Within r2SCAN+D3(BJ), trigonal Re2WS4Te2 (P3m1, No. 156) (remark: doubtful: it includes the strain energy of another functional's geometry) is found to have a ΔHf of -0.3 eV atom⁻¹. orthorhombic La2CuO4 was studied in DFT-LDA (remark: doubtful: it includes the strain energy of another functional's geometry), where its ΔHf equals -2.8 eV atom⁻¹. Pd12AuSn3 (P4/mmm) was studied in r2SCAN+rVV10 (remark: doubtful: it includes the strain energy of another functional's geometry), where its ΔHf equals -0.4 eV atom⁻¹. Within r2SCAN meta-GGA, trigonal ZnBeSeTe (P3m1, No. 156) is found to have a ΔHf of -0.6 eV atom⁻¹. HfNb6C2N5 (Imm2) was studied in r2SCAN+SOC (remark: doubtful: it includes the strain energy of another functional's geometry), where its ΔHf equals -1.1 eV atom⁻¹. Within SevenNet-0 (machine-learned potential), orthorhombic Ag2InF5 (Cmcm, No. 63) is found to have a ΔHf of -1.7 eV atom⁻¹. Within DFT (PBEsol), orthorhombic TaVGe (Imma, No. 74) is found to have a ΔHf of -0.3 eV atom⁻¹. Within GAM, rhombohedral RuPt2AgAl4 (R-3m, No. 166) (remark: doubtful: it includes the strain energy of another functional's geometry) is found to have a ΔHf of -0.6 eV atom⁻¹.